Computed values

Q: What does harmonic transition-state theory on rev-vdW-DF2 give for bond scission in MoOCl3* yielding MoCl3* + O* on hexagonal MoSi2(10-11) terminated by Si atoms (remark: this method missed its lab check on barriers; the surface itself rearranges)?
A: The 200 °C forward rate constant, log10(k/s⁻¹) is 4.1, the 300 °C forward rate constant, log10(k/s⁻¹) is 5.6, the 400 °C forward rate constant, log10(k/s⁻¹) is 6.6, the log10 of the reverse rate coefficient in s⁻¹ per surface site at 300 °C, for unit coverages of the reacting species is 4.2 and the log10 of the reaction probability per incident gas molecule at 300 °C is 0.0.

Task: estimate the harmonic transition-state theory on rev-vdW-DF2 result for the bond scission of adsorbed O3 that gives O2* and O* on rhodium (211) (remark: this method missed its lab check on barriers; it probably has a faster way to split; no saddle, as the path falls straight to the products).
Answer: 200 °C forward rate constant, log10(k/s⁻¹) 11.3, 300 °C forward rate constant, log10(k/s⁻¹) 11.3, 400 °C forward rate constant, log10(k/s⁻¹) 11.4, log10 of the reverse rate coefficient in s⁻¹ per surface site at 300 °C, for unit coverages of the reacting species -12.1 and log10 of the reaction probability per incident gas molecule at 300 °C 0.0

Task: estimate the harmonic transition-state theory on r2SCAN+rVV10//rev-vdW-DF2 result for the reaction of adsorbed Zn(C2H5)2 with adsorbed MoO2Br2 to form adsorbed Zn(C2H5)2Br and MoO2Br on Mo(110) (remark: the same calculation in rev-vdW-DF2 missed its lab check on barriers; no saddle, and the path may rise further; a reactant or product has no intact minimum).
Answer: log10 of the site-normalized forward rate constant in s⁻¹ at unit coverages, 200 °C 4.1, log10 of the site-normalized forward rate constant in s⁻¹ at unit coverages, 300 °C 5.4 and log10 of the site-normalized forward rate constant in s⁻¹ at unit coverages, 400 °C 6.4

Task: estimate the harmonic transition-state theory on RPBE//rev-vdW-DF2 result for the bond scission of adsorbed CH2C(O)O that gives CHC(O)O* and H* on ruthenium (10-11).
Answer: 200 °C forward rate constant, log10(k/s⁻¹) 9.0, 300 °C forward rate constant, log10(k/s⁻¹) 9.9, 400 °C forward rate constant, log10(k/s⁻¹) 10.5 and log10 of the reverse rate coefficient in s⁻¹ per surface site at 300 °C, for unit coverages of the reacting species 7.6

Q: What does harmonic transition-state theory on RPBE//rev-vdW-DF2 give for the reaction cyclo[CCHCHCHCH]* → CHCHCHCCH* on Si-terminated IrSi(011) (axes b < a < c) (remark: the barrier may be too low, as DFT didn't follow the whole path)?
A: The 200 °C forward rate constant, log10(k/s⁻¹) is 2.4, the 300 °C forward rate constant, log10(k/s⁻¹) is 4.2, the 400 °C forward rate constant, log10(k/s⁻¹) is 5.5 and the log10 of the reverse rate coefficient in s⁻¹ at 300 °C is 7.3.

Q: What does harmonic transition-state theory on optB88-vdW//rev-vdW-DF2 give for the elementary step COOH* → CO* + OH* on θ-CuAl2(001) with Al termination (remark: the same calculation in rev-vdW-DF2 missed its lab check on barriers)?
A: The 200 °C forward rate constant, log10(k/s⁻¹) is 9.3, the 300 °C forward rate constant, log10(k/s⁻¹) is 9.9, the 400 °C forward rate constant, log10(k/s⁻¹) is 10.3 and the log10 of the reverse rate coefficient in s⁻¹ per surface site at 300 °C, for unit coverages of the reacting species is 2.7.

Q: What does harmonic transition-state theory on optB88-vdW//rev-vdW-DF2 give for the elementary step CCH2CH2CCCH2CHC* → CCH2CH2C* + CCH2CHC* on Ir(211) at an O precoverage of 3.7 nm⁻² (surface cell area 1.09 nm²) (remark: the same calculation in rev-vdW-DF2 missed its lab check on clean surfaces' barriers; the layer rearranges into a higher form than its reference, and a lower one may exist)?
A: The 200 °C forward rate constant, log10(k/s⁻¹) is 2.6, the 300 °C forward rate constant, log10(k/s⁻¹) is 4.4 and the 400 °C forward rate constant, log10(k/s⁻¹) is 5.6.

Q: What does harmonic transition-state theory on r2SCAN+rVV10//rev-vdW-DF2 give for the reaction SiH2Cl2* → SiH2Cl* + Cl* on Si-terminated C54-TiSi2(111) precovered with 8.8 Si per nm² (1.36 nm² cell) (remark: the same calculation in rev-vdW-DF2 missed its lab check on clean surfaces' barriers)?
A: The 200 °C forward rate constant, log10(k/s⁻¹) is 3.0, the 300 °C forward rate constant, log10(k/s⁻¹) is 4.6, the 400 °C forward rate constant, log10(k/s⁻¹) is 5.7, the log10 of the reverse rate coefficient in s⁻¹ per surface site at 300 °C, for unit coverages of the reacting species is 0.2 and the log10 of the reaction probability per incident gas molecule at 300 °C is -8.3.

Task: estimate the harmonic transition-state theory on r2SCAN+rVV10//rev-vdW-DF2 result for the reaction Al(N(CH3)2)Cl2* → Al(N(CH3)2)Cl* + Cl* on Al/Ir-terminated IrAl(110) (remark: the same calculation in rev-vdW-DF2 missed its lab check on barriers).
Answer: 200 °C forward rate constant, log10(k/s⁻¹) 9.5, 300 °C forward rate constant, log10(k/s⁻¹) 10.1, 400 °C forward rate constant, log10(k/s⁻¹) 10.6, log10 of the reverse rate coefficient in s⁻¹ per surface site at 300 °C, for unit coverages of the reacting species 9.4 and log10 of the reaction probability per incident gas molecule at 300 °C 0.0

Task: estimate the harmonic transition-state theory on RPBE//rev-vdW-DF2 result for the reaction CF3C(O)2CHC(CF3)O* → hfac* + O* on Cu(111) (hfac: hexafluoroacetylacetonate).
Answer: 200 °C forward rate constant, log10(k/s⁻¹) 10.7, 300 °C forward rate constant, log10(k/s⁻¹) 11.2, 400 °C forward rate constant, log10(k/s⁻¹) 11.5 and log10 of the reverse rate coefficient in s⁻¹ per surface site at 300 °C, for unit coverages of the reacting species 6.8

Task: estimate the harmonic transition-state theory on r2SCAN+rVV10//rev-vdW-DF2 result for *MoO(HCl)NCl2 → *MoONCl2 + *HCl on β-Mo2N(001) (Mo/N-terminated) (remark: the same calculation in rev-vdW-DF2 missed its lab check on barriers; the surface itself rearranges; only an estimate, as no saddle converged).
Answer: 200 °C forward rate constant, log10(k/s⁻¹) -18.7, 300 °C forward rate constant, log10(k/s⁻¹) -13.1, 400 °C forward rate constant, log10(k/s⁻¹) -9.1 and log10 of the reverse rate coefficient in s⁻¹ per surface site at 300 °C, for unit coverages of the reacting species -16.1

Q: What does harmonic transition-state theory on r2SCAN+rVV10//rev-vdW-DF2 give for *Al(C2H5)Br2 → *AlBr2 + *C2H5 on the Al-terminated (110) facet of Al3Ta (remark: the same calculation in rev-vdW-DF2 missed its lab check on barriers; the saddle is mainly another motion than the bond's breaking)?
A: The 200 °C forward rate constant, log10(k/s⁻¹) is 4.9, the 300 °C forward rate constant, log10(k/s⁻¹) is 6.2, the 400 °C forward rate constant, log10(k/s⁻¹) is 7.0, the log10 of the reverse rate coefficient in s⁻¹ per surface site at 300 °C, for unit coverages of the reacting species is 11.1 and the log10 of the reaction probability per incident gas molecule at 300 °C is 0.0.

Q: What does harmonic transition-state theory on rev-vdW-DF2 give for the reaction CH3Br* → CH3* + Br* on Al-terminated γ-TiAl(110) (remark: this method missed its lab check on barriers)?
A: The 200 °C forward rate constant, log10(k/s⁻¹) is 5.7, the 300 °C forward rate constant, log10(k/s⁻¹) is 6.9, the 400 °C forward rate constant, log10(k/s⁻¹) is 7.7, the log10 of the reverse rate coefficient in s⁻¹ per surface site at 300 °C, for unit coverages of the reacting species is -4.3 and the log10 of the reaction probability per incident gas molecule at 300 °C is -4.8.

Q: What does harmonic transition-state theory on rev-vdW-DF2 give for *CH2NH → *CH2 + *NH on the Si-terminated (10-12) facet of NbSi2 (remark: this method missed its lab check on barriers; the surface itself rearranges)?
A: The 200 °C forward rate constant, log10(k/s⁻¹) is 4.5, the 300 °C forward rate constant, log10(k/s⁻¹) is 6.0, the 400 °C forward rate constant, log10(k/s⁻¹) is 7.2, the log10 of the reverse rate coefficient in s⁻¹ per surface site at 300 °C, for unit coverages of the reacting species is -4.2 and the log10 of the reaction probability per incident gas molecule at 300 °C is 0.0.

Q: What does harmonic transition-state theory on RPBE//rev-vdW-DF2 give for the reaction BN(C(CH3)(NCH(CH3)2))(CH(CH3)2)* → iPr-amd* + B* on Co(0001) (iPr-amd: N,N'-diisopropylacetamidinate)?
A: The 200 °C forward rate constant, log10(k/s⁻¹) is -10.7, the 300 °C forward rate constant, log10(k/s⁻¹) is -6.6, the 400 °C forward rate constant, log10(k/s⁻¹) is -3.7 and the log10 of the reverse rate coefficient in s⁻¹ per surface site at 300 °C, for unit coverages of the reacting species is 8.6.

Task: estimate the harmonic transition-state theory on r2SCAN+rVV10//rev-vdW-DF2 result for the reaction Ni(cyclo[C(CHCH3)CHCHCHCH])* → Ni* + cyclo[C(CHCH3)CHCHCHCH]* on Ni/Si-terminated NiSi(111) (remark: the same calculation in rev-vdW-DF2 missed its lab check on barriers; the saddle has no imaginary mode on a rigid slab; the surface itself rearranges; the saddle is mainly another motion than the bond's breaking).
Answer: 200 °C forward rate constant, log10(k/s⁻¹) 1.7, 300 °C forward rate constant, log10(k/s⁻¹) 3.5, 400 °C forward rate constant, log10(k/s⁻¹) 4.9 and log10 of the reverse rate coefficient in s⁻¹ per surface site at 300 °C, for unit coverages of the reacting species 8.0